Calculated properties

rev-vdW-DF2 run on Q³ α-cristobalite SiO2(101) surface (4.9 SiOH nm⁻²), band of the bend of SH bonded to Mo (one mode per cell) at the reacting site after the step O-MoCl4* + H2S → O-MoCl3(SH)* + HCl (earlier: MoCl5 binds at O-H and loses Cl as HCl), in-plane cell area of 1.6 nm² (remark: such values missed their lab check in r2SCAN+rVV10; the product may have lower forms) finished: ν̃_harm = 701 cm-1
r2SCAN+rVV10 run on β-Si3N4(0001) with surface densities of 6.0 nm⁻² for NH2 and 6.0 nm⁻² for NH, gain peak (mostly the wag of NH2 bonded to two Si) in the infrared difference spectrum (after less before, reacting groups only, field normal to the surface, 20 cm-1 line width) of the step N-H* + MoCl5 → N-MoCl4* + HCl, in-plane cell area of 1.5 nm² (remark: such values missed their lab check in r2SCAN+rVV10; other bonds also changed, which the equation doesn't show; the product may have lower forms) finished: ν̃_harm = 1255 cm-1
rev-vdW-DF2 run on Si(100)-(2×1) with the dangling bond of each dimer atom saturated by H, band of the C-C stretch of CH3 bonded to C (the highest in wavenumber of 3 such; 3 modes per cell) at the reacting site after the step Si-H* + Hf(NEt2)4 → Si-Hf(NEt2)3* + HNEt2, in-plane cell area of 1.2 nm² (remark: the product may have lower forms) finished: intensity-weighted band centre (harmonic) = 1022 cm-1
r2SCAN run on gallium nitride, O interstitial (O(i)), charge -2, C3v symmetry, local vibrational mode: the highest of 3 found about its light atoms, degenerate finished: ν_harm = 864 cm-1, ω_harm (¹⁶O→¹⁸O at defect O) = 859 cm-1, ν̃_harm (¹⁴N → ¹⁵N at an N 2.36 Å from the defect O) = 841 cm-1
r2SCAN+rVV10 run on hydroxylated (0001) surface of α-Al2O3 at a bridging OH coverage of 15.3 nm⁻², band of the Hf-O stretch of O bonded to C and Hf (mixed with the motion of the slab's own bonds; skeletal bend at Al bonded to six O; 2 modes per cell) at the reacting site after the step O-H* + Hf(OMe)4 → O-Hf(OMe)3* + MeOH, in-plane cell area of 1.4 nm² (remark: such values missed their lab check in r2SCAN+rVV10; the product may have lower forms; less sure, as it couples to atoms that were held) finished: intensity-weighted band centre (harmonic) = 434 cm-1, harmonic frequency of the deuterated isotopologue (D replacing H) = 422 cm-1
rev-vdW-DF2 run on amine-functionalized monoclinic HfO2(001) (3.8 bridging NH2 per nm², 3.8 bridging OH per nm²), band of the bend of OH bonded to two Hf (the 3rd highest in wavenumber of 3 such; 2 modes per cell) at the reacting site after the step N-H* + HfCl4 → N-HfCl3* + HCl, in-plane cell area of 1.1 nm² (remark: such values missed their lab check in r2SCAN+rVV10; the product may have lower forms) finished: intensity-weighted band centre (harmonic) = 871 cm-1
r2SCAN+rVV10 run on bare Ru(0001), band of the antisymmetric C-H stretch of CH3 bonded to C (4 modes per cell) at the reacting site before the step ZnEt* → Zn* + Et* (earlier: ZnEt2 dissociates at its bond to Et), 1.0 nm² cell (remark: such values missed their lab check in r2SCAN+rVV10) finished: intensity-weighted band centre (harmonic) = 3045 cm-1, anharmonic frequency (Morse estimate) = 2912 cm-1, harmonic frequency of the deuterated isotopologue (D replacing H) = 2253 cm-1
rev-vdW-DF2 run on clean Ag(111), band of the antisymmetric Si-C stretch of CH3 bonded to Si (mixed with the rock of CH3 bonded to Si; one mode per cell) at the reacting site after the step SiMe3(NMe2) → SiMe3* + NMe2*, in-plane cell area of 1.2 nm² (remark: such values missed their lab check in r2SCAN+rVV10; the product may have lower forms) finished: ν̃_harm = 652 cm-1